We ran r2SCAN on the rubidium platinum boride RbPt2B2 (space group Fddd) and found that its density of B p states at the Fermi level is 0.086 per eV per atom of any kind.
When Ni5W2O12 (space group R-3) is calculated with r2SCAN+U, the largest atomic moment is 1.69 μB, the magnetisation is 0.00 T, the size of the spin polarisation at Fermi level is 0.0 % and the lead of parallel spins over the best other order is -5 meV per magnetic atom.
We ran r2SCAN on CaBe2Ge2-type ThCo2P2 (remark: the magnetic order is undecided) and found that its net magnetic moment is 0.00 μB/atom.
We ran r2SCAN on the thallium chromium bromide Tl2CrBr4 (space group P4/mmm) and found that its density is 5.23 g/cm³, its energy above competing phases is 21 meV/atom and its cohesive energy is 2.83 eV/atom.
We ran HSE06 on Sr6GaN5 (space group P63/mcm) and found that its calculated band gap is 1.18 eV.
When Tl3Mn2As2F13 (space group C2/m) is calculated with r2SCAN+U, the density is 5.81 g/cm³ and the energy above competing phases is 25 meV/atom.
When Ti2WAu intermetallic (space group Fm-3m) is calculated with r2SCAN, the net magnetic moment is 0.00 μB/atom.
When the strontium samarium aluminum oxide Sr2SmAlO5 (space group Fmmm) is calculated with HSE06, the volume is 13.7 Å³/atom.
When the uranium manganese boride UMnB4 (space group Cmmm) is calculated with PBE, the density is 9.84 g/cm³, the energy above competing phases is -4 meV/atom, the cohesive energy is 6.45 eV/atom and the states at Fermi level is 0.78 per eV per atom.
When the lithium iron chromium oxide Li2FeCrO4 (space group R-3m) is calculated with r2SCAN+U, the calculated least direct gap is 1.49 eV.
We ran r2SCAN on the rubidium lead vanadium oxide RbPbVO4 (space group P6_3) and found that its formation energy is -2.18 eV/atom.
When FeOF (iron oxyfluoride) (space group Pca2_1) (transition: Néel) is calculated with r2SCAN+U fit to orders, Monte Carlo, the Néel temperature by the fit to orders is 445 K. Measurements on FeOF (P42/mnm) find a Néel temperature of 315 K.
We ran r2SCAN on the potassium lanthanum hafnium oxide KLaHf2O6 (space group I-42m) and found that its volume is 13.6 Å³/atom.
When the sodium chromium hydride NaCrH4 (space group P2_1/c) is calculated with r2SCAN, the formation energy is -0.10 eV/atom.
When Ca5Ti3F16 (space group R-3m) is calculated with r2SCAN (remark: the magnetic order is undecided), the largest atomic moment is 1.47 μB and the magnetisation is 0.23 T.
We ran r2SCAN+rVV10 on the rubidium niobium molybdenum oxide RbNbMoO4 (space group Pm) (no spin) and found that its bulk modulus is 116 GPa.